First-principles data

formula  space group  functional  formation energy per atom [eV per atom]  expt.
MgSO₃  R-3, rhombohedral  HSE06+D3  -1.90  MgSO3 (phase not stated): formation enthalpy = -1013 kJ/mol (298 K)